Calculations on a lone Sb adatom at a step of Cu(100) whose edge runs along a close-packed row with transition-state theory on r2SCAN+rVV10 (remark: this method missed its lab check on barriers; the prefactor is assumed, and may be tenfold off) yield a push-out rate per path for descending the step at 25 °C of 170 s⁻¹, a push-out rate per path for descending the step at 100 °C of 19000 s⁻¹, a push-out rate per path for descending the step at 250 °C of 4e+06 s⁻¹ and a push-out rate per path for descending the step at 400 °C of 7.9e+07 s⁻¹.
With transition-state theory on RPBE, we obtain for a single Pd adatom at a square-microfacet (A-type) step on the Ni(111) surface (remark: the same calculation in r2SCAN+rVV10 missed its lab check on barriers; the prefactor is assumed, and may be tenfold off) a push-out rate per path for descending the step at 25 °C of 21000 s⁻¹, a push-out rate per path for descending the step at 100 °C of 790000 s⁻¹, a push-out rate per path for descending the step at 250 °C of 5e+07 s⁻¹ and a push-out rate per path for descending the step at 400 °C of 5e+08 s⁻¹.
With transition-state theory on RPBE with PBEsol's prefactor, we obtain for a lone Nb adatom at a step of Ta(110) whose edge runs along a close-packed row (remark: the same calculation in r2SCAN+rVV10 missed its lab check on barriers; the prefactor is assumed, and may be tenfold off) a push-out rate per path for descending the step at 25 °C of 900000 s⁻¹, a push-out rate per path for descending the step at 100 °C of 1.7e+07 s⁻¹, a push-out rate per path for descending the step at 250 °C of 4.8e+08 s⁻¹ and a push-out rate per path for descending the step at 400 °C of 3.1e+09 s⁻¹.
Calculations on isolated Rh(ads) at step B (triangular microfacet) of Al(111) with transition-state theory on RPBE with r2SCAN+rVV10's prefactor (remark: the same calculation in r2SCAN+rVV10 missed its lab check on barriers; the adatom is metastable, as it's lower once it enters or rearranges the surface; the prefactor is assumed, and may be tenfold off; only a scale, as the barrier is under 3 kT) yield a push-out rate per path for descending the step at 25 °C of 9.1e+11 s⁻¹, a push-out rate per path for descending the step at 100 °C of 1.2e+12 s⁻¹, a push-out rate per path for descending the step at 250 °C of 1.5e+12 s⁻¹ and a push-out rate per path for descending the step at 400 °C of 1.7e+12 s⁻¹.
With transition-state theory on RPBE with r2SCAN+rVV10's prefactor, we obtain for a single Cr adatom at a square-microfacet (A-type) step on the Au(111) surface (remark: the same calculation in r2SCAN+rVV10 missed its lab check on barriers; the prefactor is assumed, and may be tenfold off; only a scale, as the barrier is under 3 kT) a push-out rate per path for descending the step at 25 °C of 2.9e+11 s⁻¹, a push-out rate per path for descending the step at 100 °C of 3.8e+11 s⁻¹, a push-out rate per path for descending the step at 250 °C of 5.3e+11 s⁻¹ and a push-out rate per path for descending the step at 400 °C of 6.4e+11 s⁻¹.